Computed values

Calculations on trigonal BaZn7O8 (#156) with Meep, on r2SCAN with the gap of HSE06 yield a metalens zone efficiency at 532 nm of 31.6 %.
With HSE06, we obtain for Ag2InGaSe4 (I-4) an atomic volume of 27 Å^3/atom.